DFT results

* cubic Na$_{2}$S, +1.6% equibiaxial strain in (001), other strain components zero: DFT-PBE mean nearest-neighbour distance 2.871 angstrom, shortest Na–neighbor distance in the first coordination shell 2.871 angstrom, largest Na–ligand distance in the first coordination shell 2.871 angstrom
* rock-salt CsCl (#225), +2% equibiaxial strain in (001), other strain components zero: DFT-PBEsol mean nearest-neighbour distance 3.450 angstrom, shortest Cs–neighbor distance in the first coordination shell 3.450 angstrom, largest Cs–ligand distance in the first coordination shell 3.519 angstrom